Q: What does PBEsol+DMFT at 600 K, paramagnetic give for post-perovskite RhCaO3 (double counting: following, kelvin: 600)?
A: The PM-state E_gap (DMFT) is 0.0 eV, the DMFT mass enhancement 1/Z is 1.7, the DMFT Sommerfeld coefficient per mole of formula units is 19.9 mJ/(mol K²), the largest dynamically screened local magnetic moment along a single axis in the paramagnetic phase (DMFT) is 0.5 μ_B and the largest instantaneous local magnetic moment along one axis from DMFT is 1.39 μ_B.